Simulation summary

Calculations on Rb4KF5 in I4/m with HSE yield a m_e* of 0.49 m₀.

With vdW-DF3-opt2, we obtain for ScAl₂B₃N₆ in P31m (remark: doubtful: the cell and its end members may not have kept one structure) a formation energy referenced to the P3m1 phases of AlBN₂ and ScBN₂ of 10.38 meV atom⁻¹.

Calculations on Mo_{Ga} in α-GaN (1 in 18) with SCAN+rVV10 (remark: doubtful: the moment doesn't fit the electron count, so bands are partly filled on this k-mesh) yield a computed largest gap near E_F of 1.791 eV and a computed E_LUMO − E_HOMO of 0.000 eV. Experiment gives undoped GaN (2H, P63mc) a band gap of 3.39 eV (300 K).

Calculations on CaMnCl₄ in P2/m with r²SCAN+rVV10 yield a magnetic moment per atom of 0.8 μB/atom.

Calculations on neutral Va_{Ge} (site 3 of 10) in SnGe₁₀Si in P3m1 (48-atom cell, from the pure elements) with rev-vdW-DF2 (remark: doubtful: it includes the strain energy of another functional's geometry) yield an energy of formation of 1.4 eV.

Calculations on In_{Hg} in Ag₂HgSiS₄ in Pmn2₁ (1 in 4) with GGA-PBEsol yield a substitution energy of 0.0 eV.

Calculations on SrCaCu₂Cl₈ in I422 with r²SCAN yield a magnetic moment per atom of 0.2 μB/atom.

With GGA-PBEsol, we obtain for FeCo₄Si₃ in Cmmm a K_0 of 243 GPa.